Calculated properties

w-AlN, point defect Na_Al, charge 0, spin 1, about Cs symmetry, nucleus: N with 4 Al at 1.87 to 1.90 Å, 2.85 Å from the atom with the most spin, mean of 2 alike by DFT-HSE06 -> ¹⁴N isotropic hyperfine coupling constant 1.83 MHz, ¹⁴N anisotropic hyperfine constant b (A∥ = a + 2b) 1.46 MHz, e²Qq/h (¹⁴N) -0.08 MHz, Voronoi spin population of the atom 0.049 electrons, s-orbital spin population in the atom's PAW sphere 0.002 electrons, local p-channel spin population (PAW-sphere projection) 0.037 electrons
wurtzite GaN (space group P63mc), Be on Ga's site next to interstitial F, charge -1, spin 1/2, about Cs symmetry, nucleus: N with 4 Ga at 1.92 to 1.97 Å, 2.75 Å from the atom with the most spin, mean of 2 alike by r2SCAN on HSE06 geometries (remark: in a test radical the isotropic part was over 25% off the all-electron value) -> ¹⁴N isotropic hyperfine coupling constant 2.96 MHz, ¹⁴N anisotropic hyperfine constant b (A∥ = a + 2b) 1.25 MHz